Y-Co compound YCo5 (P6/mmm, No. 191), ε = +2% along [11-20], all other strain components zero | DFT-PBEsol (remark: doubtful) | total energy per atom referenced to zero strain 3.501 meV atom⁻¹
lanthanum scandium aluminum oxide La2ScAlO6 (I4/m, No. 87) | HSE06+BSE | n(589 nm) with excitonic effects 2.135